Computed values

Cd2Sn2SbAs3 (C2) | r2SCAN+rVV10 (remark: with most of the surface rearranged) | elongation ratio of the Wulff shape: 1.04 | flatness of the Wulff polyhedron: 1.022 | Wulff area fraction of the main facet family: 21 % | weighted surface energy γ̄ (Wulff shape): 0.65 J m-2 | E_f of a 5 nm nanoparticle: 0.012 eV per atom | Wulff crystal sphericity: 0.95